cubic Ga7AlSb8 in F-43m | HSE06 with spin-orbit coupling where it matters, at 300 K | density-of-states mass of the holes in HSE06 0.45 mₑ